Simulation summary

Q: What does PBEsol give for Pd4InSb3 (Imm2)?
A: The bulk modulus is 122 GPa.

Q: What does PBEsol give for bismuth oxyselenide (C2/c)?
A: The bulk modulus is 64 GPa.

Task: estimate the PET-OMAD-S (machine-learned potential) result for Pt6Al6NbTi3 (Pmm2).
Answer: bulk modulus 160 GPa

Task: estimate the PET-OMat-S (machine-learned potential) result for CoAg (P-3m1).
Answer: bulk modulus 123 GPa

Q: What does r²SCAN give for Zn2HgMgSe4 (Cm)?
A: The bulk modulus is 56 GPa.

Task: estimate the PBEsol result for Ag6YMg5 (P2/m).
Answer: bulk modulus 72 GPa

Q: What does r²SCAN give for Pt2NiIrSc2 (C2/m)?
A: The bulk modulus is 197 GPa.

Task: estimate the MACE-MPA-0 (machine-learned potential) result for Ca3S5O (Imm2).
Answer: bulk modulus 43 GPa